According to r²SCAN, SrRhGa₆ in P4/mmm (remark: metallic, and in good metals electrons carry most of the heat) has an electronic thermal conductivity by Wiedemann Franz at 300 K of 34 W/(m K), a bulk over shear modulus of 2.32, a longitudinal sound speed of 4.31 km/s, a transverse sound speed of 2.25 km/s, a mean sound speed of 2.52 km/s, a Debye temperature of 281 K and a minimum lattice thermal conductivity of 0.69 W/(m K).

At the r²SCAN level, LaCu2GaSi in P4/nmm (remark: metallic, and in good metals electrons carry most of the heat) shows an electronic thermal conductivity by Wiedemann Franz at 300 K of 42 W/(m K), a bulk over shear modulus of 1.66, a longitudinal sound speed of 5.21 km/s, a transverse sound speed of 3.01 km/s, a mean sound speed of 3.34 km/s, a Debye temperature of 383 K and a minimum lattice thermal conductivity of 0.92 W/(m K).

According to r²SCAN, BaNi2Al9 in P6/mmm (remark: metallic, and in good metals electrons carry most of the heat) has an electronic thermal conductivity by Wiedemann Franz at 300 K of 29 W/(m K), a bulk over shear modulus of 1.63, a longitudinal sound speed of 6.36 km/s, a transverse sound speed of 3.70 km/s, a mean sound speed of 4.10 km/s, a Debye temperature of 468 K and a minimum lattice thermal conductivity of 1.1 W/(m K).

According to r²SCAN, Fe₃Pt₄Ag in P4/mmm (remark: metallic, and in good metals electrons carry most of the heat) has an electronic thermal conductivity by Wiedemann Franz at 300 K (PBEsol) of 140 W/(m K), a bulk over shear modulus of 2.91, a longitudinal sound speed of 4.38 km/s, a transverse sound speed of 2.12 km/s, a mean sound speed of 2.39 km/s, a Debye temperature of 291 K and a minimum lattice thermal conductivity of 0.81 W/(m K).

At the r²SCAN level, Y₄Rh₃Pd in P4/mmm (remark: metallic, and in good metals electrons carry most of the heat) shows an electronic thermal conductivity by Wiedemann Franz at 300 K of 81 W/(m K), a bulk over shear modulus of 3.33, a longitudinal sound speed of 4.44 km/s, a transverse sound speed of 2.06 km/s, a mean sound speed of 2.31 km/s, a Debye temperature of 253 K and a minimum lattice thermal conductivity of 0.64 W/(m K).

According to r²SCAN, Sc₆Te₂Se in C2/m (remark: metallic, and in good metals electrons carry most of the heat) has an electronic thermal conductivity by Wiedemann Franz at 300 K of 8.9 W/(m K), a bulk over shear modulus of 1.72, a longitudinal sound speed of 5.19 km/s, a transverse sound speed of 2.97 km/s, a mean sound speed of 3.30 km/s, a Debye temperature of 346 K and a minimum lattice thermal conductivity of 0.77 W/(m K).

According to r²SCAN, ZrAgGa₂ in P4/mmm (remark: metallic, and in good metals electrons carry most of the heat) has an electronic thermal conductivity by Wiedemann Franz at 300 K of 46 W/(m K), a bulk over shear modulus of 2.03, a longitudinal sound speed of 4.83 km/s, a transverse sound speed of 2.63 km/s, a mean sound speed of 2.94 km/s, a Debye temperature of 337 K and a minimum lattice thermal conductivity of 0.83 W/(m K).

According to r²SCAN, Sc₈ZrN₆ in R3̄ (remark: metallic, and in good metals electrons carry most of the heat) has an electronic thermal conductivity by Wiedemann Franz at 300 K of 30 W/(m K), a bulk over shear modulus of 1.71, a longitudinal sound speed of 7.55 km/s, a transverse sound speed of 4.33 km/s, a mean sound speed of 4.81 km/s, a Debye temperature of 591 K and a minimum lattice thermal conductivity of 1.5 W/(m K).